When trigonal ordered InTe0.25Se0.25S0.5 [P3m1] (ordered, space group P3m1, 25% unlike pairs) is calculated with HSE06@PBE, the calculated E_gap is 0.71 eV.